{"formula": "Ge3In3Li2", "sg": "Imm2", "case": "(132) face", "xc": "PBEsol", "surface formation energy [J/m^2]": 0.70}
{"formula": "LaO19Ta7", "sg": "P-6c2", "case": "nonmagnetic calculation", "xc": "r²SCAN", "bulk modulus B_0 [GPa]": 201}
{"formula": "Pd2S4Zr", "sg": "I4_1/a", "xc": "r²SCAN", "formation energy from the elements [eV per atom]": -1.00}
{"formula": "FeMn3Y2", "sg": "R-3m", "case": "(10-14) face", "xc": "r²SCAN", "electron work function [eV]": 3.64}
{"formula": "Al3Ga4I16Tl", "sg": "P1", "xc": "r2SCAN with the gap of HSE06, with independent particles", "k_film(193 nm)": 1.18, "film refractive index at 193 nm": 2.00}
{"formula": "Ni(BrO3)2", "sg": "P21/c", "xc": "r2SCAN+U", "bulk modulus B_0 [GPa]": 28}
{"formula": "NiAs-type PtSb", "sg": "P6_3/mmc", "case": "(11-20) face", "xc": "r²SCAN", "electron work function [eV]": 4.71}
{"formula": "O2V", "sg": "Pmma", "xc": "r2SCAN+U", "shear modulus μ [GPa]": 112, "modulus of elasticity [GPa]": 291}
{"formula": "AsNiY", "sg": "P6_3/mmc", "case": "(10-14) face, nonmagnetic calculation", "xc": "PBEsol", "electron work function [eV]": 3.45}
{"formula": "CuIn2AlO5", "sg": "P-6m2", "xc": "r²SCAN", "bulk modulus B_0 [GPa]": 176}
{"formula": "Ba2CuO6W", "sg": "Cmc2_1", "xc": "r2SCAN+U", "calculated smallest valence-to-conduction band separation at the same k-point [eV]": 2.24}
{"formula": "Mg4VO5", "sg": "C2/m", "case": "(101) surface", "xc": "r2SCAN+U", "surface formation energy [J/m^2]": 1.14}